Sc2Te2S (C2/m)
functional: r2SCAN+rVV10
theoretical band gap: 0.56 eV